1. orthorhombic Er₂Cu₂O₅ (erbium copper oxide) (space group Pna2₁), (100) face, top layer a half layer of O, then Cu, Er, a half layer of O, O, 2 O, Er, Cu, Cu, Er, 2 O, O, 2 O, Er, Cu, Cu, Er, 2 O, O, 2 O, Er, Cu, Cu, Er, 2 O and O, from the bulk band edges: r²SCAN (remark: 4f levels left out) IP 5.77 eV
2. cobaltite (cobalt sulfarsenide), (010) face, top layer S, then Co, from the bulk band edges: HSE IP 6.03 eV
3. orthorhombic Bi₂W₂O₉ (bismuth tungsten oxide) (space group Pbcn), (310) face, top layer O (out of 3 O), then O, W, Bi, O, 2 O, 2 O (out of 3 O) and O, from the bulk band edges: r²SCAN IP 7.67 eV
4. monoclinic Ba₅Mo₂O₁₀ (barium molybdenum oxide) (space group Cc), (010) face, top layer a half layer of Ba₄O₂, then O, from the bulk band edges: r2SCAN+U IP 2.28 eV
5. orthorhombic In₄Te₃ (tetraindium tritelluride) (space group Pnnm), (120) face, top layer a half layer of Te, then In, from the bulk band edges: HSE IP 4.63 eV
6. (110) orthorhombic CdCsLiO₇P₂ surface (space group Pmc2₁), top layer 2 Cs, then O, from the bulk band edges: HSE IP 7.00 eV
7. BaLaAuTe3 (space group Cmcm), (001) surface, ending in half a plane of BaAuTe over Te, from the bulk band edges: r2SCAN+rVV10 IP 4.73 eV
8. monoclinic CaAlTaO₅ (calcium aluminum tantalum oxide) (space group C2/c), (11-2) face, top layer O, then O and CaAlO, from the bulk band edges: r²SCAN IP 7.97 eV
9. (01-1) triclinic C₁₀H₁₈Cu₂N₄O₁₀ surface (space group P-1), top layer H (out of H₂O₂), then O (out of NHO), H, a half layer of H, H, N, NH (out of NHO), Cu, HO₂ (out of H₂O₂) and H, from the bulk band edges: HSE IP 6.21 eV
10. (101) chalcopyrite cadmium silicon arsenide surface, top layer a half layer of As, then Cd, from the bulk band edges: HSE IP 4.88 eV
11. (11-20) kalsilite AlKO₄Si surface (space group P31c), top layer O, then KAlSiO, from the bulk band edges: HSE IP 8.88 eV
12. trigonal Ba₂LaFe₃O₉ (barium lanthanum iron oxide) (space group P-3m1), (10-11) face, top layer a half layer of FeO₂, then Ba, from the bulk band edges: HSE IP 5.21 eV
13. orthorhombic La₂Zn₂O₅ (lanthanum zinc oxide) (space group Pnma), (100) face, top layer 2 O, then O, from the bulk band edges: HSE IP 5.19 eV
14. (11-23) huntite-type YAB surface, top layer O, then a half layer of O, Y (out of YO), a half layer of B, a half layer of O, a half layer of O, AlBO (out of Al₂BO), O (out of 3 O) and O, from the bulk band edges: HSE IP 8.37 eV
15. monoclinic BaRh₂Si₉ (barium rhodium silicide) (space group C2/c), (021) face, top layer Si, then BaRh, from the bulk band edges: r²SCAN IP 3.97 eV
16. monoclinic Ag₂NiCr₂S₆ (silver nickel chromium sulfide) (space group C2/m), (100) face, top layer S, then 2 S, from the bulk band edges: HSE IP 6.36 eV
17. monoclinic MgWO₄ (magnesium tungstate) (space group P2/c), (001) face, top layer O, then O and MgW, from the bulk band edges: r²SCAN IP 7.90 eV
18. hexagonal NiCN₂ (nickel carbodiimide) (space group P6₃/mmc), (10-10) face, top layer CN₂, then 2 Ni, from the bulk band edges: r²SCAN IP 5.90 eV
19. (100) cotunnite-type calcium hydride surface, top layer H, then H and Ca, from the bulk band edges: r²SCAN IP 5.57 eV
20. (110) orthorhombic ordered In₀.₅Al₀.₅N surface (space group Pna2₁), top layer InN, then InN, from the bulk band edges: r²SCAN IP 5.65 eV
21. HfOS (space group P213), (110) surface, ending in S over HfOS, from the bulk band edges: HSE IP 7.18 eV
22. (10-14) rhombohedral AlB₂O₆Sc surface (space group R-3), top layer O, then O and B, from the bulk band edges: HSE IP 8.70 eV
23. (010) M-yttrium tantalate surface (space group C2/c), top layer 2 O, then Y, from the bulk band edges: r²SCAN IP 7.83 eV
24. orthorhombic MgAlF₅ (magnesium aluminum fluoride) (space group Immm), (110) face, top layer a half layer of F, then F and MgAlF₂, from the bulk band edges: r²SCAN IP 10.12 eV
25. orthorhombic SrGa₂S₄ (strontium thiogallate) (space group Fddd), (010) face, top layer S, then Ga, from the bulk band edges: HSE IP 7.31 eV
26. Ba2SiTe2Se2 (space group P21/m), (001) surface, ending in Ba over Te, from the bulk band edges: HSE IP 4.16 eV
27. (10-10) wurtzite copper hydride surface, top layer CuH, then CuH, from the bulk band edges: HSE IP 5.03 eV
28. monoclinic HgZn₂Te₃ (mercury zinc telluride) (space group Cc), (010) face, top layer HgZnTe₂, then Te, from the bulk band edges: r2SCAN+rVV10 IP 5.28 eV
29. (011) monoclinic BaMoO₆Se surface (space group P2₁/c), top layer O, then a half layer of O and O, from the bulk band edges: r²SCAN IP 7.00 eV
30. orthorhombic PtSnSe (platinum tin selenide) (space group Pca2₁), (021) face, top layer a half layer of Se, then Sn, Pt, Se and Sn, from the bulk band edges: r²SCAN IP 5.02 eV
31. (01-12) rhombohedral BaMg₂O₈P₂ surface (space group R-3), top layer O, then Mg, O and O, from the bulk band edges: r²SCAN IP 6.60 eV
32. (11-20) rhombohedral barium cyanamide surface, top layer 2 N, then Ba₂C₂, from the bulk band edges: HSE IP 4.82 eV